Ce2O2S [P-3m1], (10-11) surface, 12.1 Å film by DFT (PBEsol) => mean nearest-neighbour distance 2.375 Å, separation of the film's two opposite outermost atomic planes 11.00 Å, closest atom–atom distance 2.161 Å
Au$_{2}$SrGe$_{2}$ [#129], (110) surface, thickness t = 6.7 Å by hybrid DFT (HSE06) => density of states within about 0.2 eV of the Fermi energy 0.466 states/eV per atom
LaCu2F6 [C2/m], (110) surface, 3.7 Å film by r2SCAN+D4 => electron affinity χ 4.68 eV
Zn$_{3}$AuMg$_{2}$ [#166] by r2SCAN+SOC => ΔE$_{f}$ -0.30 eV atom⁻¹
cubic thallium manganese trichloride, Br atom occupying a Cl lattice site, sublattice concentration 1/18 by r2SCAN+rVV10 => total spin moment m$_{s}$ of the cell 0.000 Bohr magnetons, maximum atom-resolved spin moment 4.513 Bohr magnetons
BiLa$_{2}$Te [#166] by rev-vdW-DF2 => density of states within about 0.4 eV of the Fermi energy 0.530 states/eV per atom
Ba3SrCu4O6 [P1] by hybrid DFT (HSE06) => calculated E$_{gap}$ 3.50 eV
ZnFe$_{2}$Hf$_{2}$ [#127], neutral Zn-site vacancy, vs. pure elements, 30 atoms/cell by hybrid DFT (HSE06) (remark: doubtful: it includes the strain energy of another functional's geometry) => E$_{form}$ 2.25 eV
LaTi2Rh2 [I4/mmm], (100) surface, 8.5 Å film by WC => work function 3.62 eV
Pt12InSn3 [P4/mmm], Al substituting for Pt (site 1 of 5), 1 in 24 by DFT (PBEsol) => density of states within about 0.4 eV of the Fermi energy 0.297 states/eV per atom
Sn$_{4}$Rh$_{3}$ [#12], (100) surface, thickness t = 12.5 Å by hybrid DFT (HSE06) => calculated E$_{gap}$ 0.00 eV
Ca2Ru2O7 [I41/amd], Pd substituting for Ru, 1 in 8 by r2SCAN+SOC => density of states within about 0.4 eV of the Fermi energy 0.665 states/eV per atom
TaTi$_{5}$ [#189], (10-10) surface, thickness t = 4.3 Å by DFT (r2SCAN) => work function 3.30 eV
ScPt2Ga7 [I4/mmm], neutral Ga vacancy (4-fold site), 30-atom cell by DFT (r2SCAN) => mean outward relaxation of the nearest neighbours around the defect -0.011 Å, maximum host-atom displacement Δr$_{max}$ 0.191 Å
WTa$_{2}$ZrC$_{4}$ [#119], (100) surface, thickness t = 4.5 Å by DFT (PBEsol) => surface energy σ 1.70 J/m²
In$_{3}$P$_{2}$As [#9], (010) surface, thickness t = 12.6 Å by MVS => ionization potential 5.68 eV
ordered YPt$_{2}$In$_{0.5}$Al$_{0.5}$ [#164], (10-10) surface, thickness t = 7.7 Å by r2SCAN+SOC (remark: doubtful) => density of states within about 0.2 eV of the Fermi energy 0.462 states/eV per atom
Zr2TiNb3N6 [P3m1], neutral Zr vacancy (site 2 of 2), 48-atom cell by r2SCAN+rVV10 => density of states within about 0.4 eV of the Fermi energy 0.352 states/eV per atom
Rh$_{3}$Ta [#194] by hybrid DFT (HSE06) (remark: doubtful: it includes the strain energy of another functional's geometry) => ΔE$_{f}$ -0.76 eV atom⁻¹
Ga$_{4}$In$_{3}$PAs$_{6}$ [#1], neutral Ga-site vacancy (site 4 of 4), vs. pure elements, 28 atoms/cell by DFT (PBEsol) => E$_{form}$ 3.08 eV
lanthanum cobaltate [#62], (001) surface, thickness t = 5.4 Å by DFT (r2SCAN) => ionization potential 4.94 eV
PtHf$_{2}$S$_{2}$Te$_{4}$ [#8] by rev-vdW-DF2 => volume per atom 26.6 A^3/atom
beta-Mn-type Al$_{2}$Mo$_{3}$C by hybrid DFT (HSE06) => density of states within about 0.4 eV of the Fermi energy 0.500 states/eV per atom
ZnTi$_{3}$CN [#164], Se atom occupying a C lattice site, sublattice concentration 1/8 by GAM (remark: doubtful: it includes the strain energy of another functional's geometry) => ΔE$_{sub}$ 2.16 eV